DFT results

Compound  Symmetry  Theory  Remark  Lowest optical phonon at the zone centre (negative if imaginary) [cm⁻¹]
ordered MgSn$_{0.5}$Si$_{0.5}$P$_{2}$  I$\bar{4}$, tetragonal  DFT (PBEsol)  -  96.43
Ta$_{2}$PtAl$_{3}$  P6$_{3}$/mmc, hexagonal  DFT (PBEsol)  -  81.25
TiSnPtS$_{6}$  R3, rhombohedral  rVV10  -  29.10
IrRhZn$_{4}$Si$_{2}$  P$\bar{6}$m2, hexagonal  DFT (PBEsol)  -  75.97
Pd5Ni  R32  DFT (PBEsol)  -  77.49
Ru$_{2}$Ir$_{3}$Co$_{2}$  C2/m, monoclinic  PET-OMat-S (machine-learned potential)  -  90.83
Cu4As  I4/m  DFT (PBEsol)  -  117.8
CoAu3Cu2Sn6  C2/m  PET-OMat-S (machine-learned potential)  -  36.17
SrInAlTe$_{4}$  P4/nbm, tetragonal  PET-OMat-S (machine-learned potential)  -  39.44
Ra$_{2}$LuMoO$_{6}$  Fm$\bar{3}$m, cubic  PET-MAD-S 1.6 (machine-learned potential)  -  98.27
Mg$_{3}$La$_{4}$Sc  P4/mmm, tetragonal  PET-OMat-S (machine-learned potential)  -  48.02
YIrZn  Cmcm, orthorhombic  DFT (PBEsol)  -  86.65
V$_{2}$MnRu$_{3}$  P4/mmm, tetragonal  DFT (PBEsol)  not the ground state  118.5
Ti$_{4}$FePd$_{3}$  P4/mmm, tetragonal  DFT (PBEsol)  -  54.54
In$_{5}$NP$_{3}$As  R3m, rhombohedral  PET-OMat-S (machine-learned potential)  -  35.12
ZrTi$_{2}$In$_{5}$  I4/mmm, tetragonal  DFT (PBEsol)  -  83.57